crystal; case; method; remark; length of the breaking C-H bond in the transition state [angstrom]; imaginary frequency of the transition state (magnitude, rigid slab) [1/cm]; q_Bader(ads) at the TS [e]; zero-point energy correction to the forward activation energy [eV]
reaction Mo((CH3)3CN)2(N(CH3)2)2* → Mo((CH3)3CN)2(CH3NCH2)(N(CH3)2)* + H* on Mo(110) precovered with 24.0 B per nm²; surface cell area 1.75 nm²; rev-vdW-DF2; "the barrier may be too high, as the path starts above the reactants' lowest state; the search may have missed a lower arrangement of the layer"; 1.52; 1057; -0.46; -0.14